DFT results

* W$_{2}$Y$_{2}$O$_{9}$ in Pbcn: r2SCAN meta-GGA electron effective mass along c 1.5 mₑ, electron effective mass along [010] 4.2 mₑ, electron effective mass along the a axis 39 mₑ
* (H3O)TcO4 in P1: r2SCAN+rVV10 effective electron mass m*$_{e}$ (∥ [110]) 2.8 mₑ, m$_{e}$* (3° from [1$\bar{1}$0]) 3.2 mₑ, effective electron mass along c* 18 mₑ
* Mg$_{2}$Ba$_{2}$Sb$_{2}$O in P6$_{3}$/mmc: r2SCAN+rVV10 in-plane (ab) electron effective mass 0.25 mₑ, electron effective mass along c 0.67 mₑ
* Ca3GaAs3 in P63/m: r2SCAN+rVV10 in-plane (ab) electron effective mass 5.1 mₑ, electron effective mass along c 0.92 mₑ
* KMnO4 in Pnma: r2SCAN meta-GGA electron effective mass along the a axis 5.3 mₑ, electron effective mass along [010] 9.2 mₑ, electron effective mass along c 10 mₑ
* ThAgCsS$_{3}$ in Cmcm: r2SCAN+rVV10 electron effective mass along the a axis 0.74 mₑ, electron effective mass along [010] 2.0 mₑ, electron effective mass along c 3.1 mₑ
* Sr$_{3}$NaBr$_{7}$ in Cmcm: r2SCAN+rVV10 electron effective mass along [010] 0.36 mₑ, electron effective mass along the a axis 0.36 mₑ, electron effective mass along c 0.40 mₑ
* FrAg3F6 in P1: r2SCAN meta-GGA effective electron mass m*$_{e}$ (∥ [101]) 0.32 mₑ, m$_{e}$* (15° from [10$\bar{1}$]) 7.6 mₑ, conduction-band effective mass 15° off the ac-plane normal 9.1 mₑ
* Pa$_{2}$AcCeO$_{8}$ in I$\bar{4}$m2: r2SCAN meta-GGA in-plane (ab) electron effective mass 3.1 mₑ, electron effective mass along c 6.2 mₑ
* ZrCu$_{2}$Rb$_{2}$Te$_{4}$ in C222: r2SCAN+rVV10 electron effective mass along the a axis 0.43 mₑ, electron effective mass along c 0.55 mₑ, electron effective mass along [010] 2.1 mₑ
* BeRbP in C2/m: r2SCAN+rVV10 electron effective mass along [010] 0.44 mₑ, m$_{e}$* (10° from [101]) 0.91 mₑ, conduction-band effective mass at 22° from the c axis 5.1 mₑ
* HfY$_{2}$Se$_{5}$ in Pnma: r2SCAN meta-GGA electron effective mass along [010] 0.48 mₑ, electron effective mass along c 0.82 mₑ, electron effective mass along the a axis 1.3 mₑ